4H-SiC, complex formed by Be substituting for Si and F at an interstitial site, 4H polytype, charge 0, spin 1/2, on the hexagonal site of Si, about Cs symmetry, nucleus: Si with 4 C at 1.84 to 1.89 Å, 1.84 Å from the atom with the most spin / r²SCAN on HSE06 geometries (remark: the isotropic part lacks core polarization) / isotropic ²⁹Si hyperfine coupling a 28.3 MHz / axial ²⁹Si hyperfine coupling b (A∥ = a + 2b) 0.94 MHz
Si-I, substitutional Cl impurity, charge 0, spin 1/2, about C1 symmetry, nucleus: Si with 4 Si at 2.35 to 2.36 Å, 6.82 Å from the atom with the most spin / DD-PBE0 on HSE06 geometries (remark: may be spin-contaminated; rough, as it's sensitive to the k-mesh; the isotropic part lacks core polarization) / isotropic ²⁹Si hyperfine coupling a -33.6 MHz / axial ²⁹Si hyperfine coupling b (A∥ = a + 2b) -2.27 MHz